Within r²SCAN+rVV10, Ca-doped polar orthorhombic ZrO2 (Pca2₁) with Ca on 6.25% of cation sites and charge-compensating vacancies on 3.12% of O sites ((001) film, 0% biaxial strain, Zr30Ca2O62 SQS cell, single domain, axis 1 = long axis, axis 3 ∥ P (fluorite reference)) (remark: not checked against measurements; the polar phase is strongly distorted) is found to have an elastic constant C11 of 333 GPa, an elastic constant C22 of 409 GPa, an elastic constant C33 of 404 GPa, an elastic constant C23 of 136 GPa, an elastic constant C13 of 112 GPa and an elastic constant C12 of 133 GPa.
Interstitial O next to interstitial O in cubic Y2O3 [Ia-3] (charge -1, spin 1/2, about C1 symmetry, nucleus: O with 1 O at 2.22 Å and 4 Y at 2.26 to 2.39 Å, part of the defect and with the most spin) was studied in hybrid DFT (HSE06) (remark: this charge is never the stable one), where its principal ¹⁷O hyperfine value (smallest in size) equals 25.5 MHz, its principal ¹⁷O hyperfine value (middle in size) equals 26.6 MHz, its principal ¹⁷O hyperfine value (largest in size) equals -242 MHz and its core-polarization part of the isotropic ¹⁷O hyperfine coupling equals 76.2 MHz.